trigonal KAgTiF₆ [P312] by DFT (r2SCAN) → in-plane (ab) hole effective mass 32 m_e
triclinic CuP₄S₃Br [P1̄] by hybrid DFT (HSE06) → calculated band gap 2.93 eV
orthorhombic SrSe₂ [Pnma] by r2SCAN+rVV10 → energy above the ground-state hull 73 meV atom⁻¹, cohesive energy (E_coh) 3.97 eV per atom, density 5.23 g/cc
Rb2Ce3S6 [C2/m] by r2SCAN+rVV10 → net spin moment 0.18 μ_B/atom